Calculated properties

Cs2Al2P2S (010) surface (C2/m, monoclinic), 9.9 Å film; TM; IP: 3.6 eV